{"compound": "HfCuGe", "space_group": "I4/mmm", "method": "r2SCAN", "spin polarization of the current (negative for minority spin) [%]": 0.00, "minimum plasma frequency over all directions [eV]": 3.90, "free-carrier plasma frequency along the direction where it is highest [eV]": 4.62, "electron mean free path–resistivity product λρ_0 [10⁻¹⁶ Ω m²]": 18.2, "resistivity–mean free path product along the most favorable axis [10⁻¹⁶ Ω m²]": 16.6, "worst-axis ρλ product [10⁻¹⁶ Ω m²]": 22.5}
{"compound": "CrNi5", "space_group": "C2/m", "method": "r2SCAN+rVV10", "K_0 [GPa]": 205}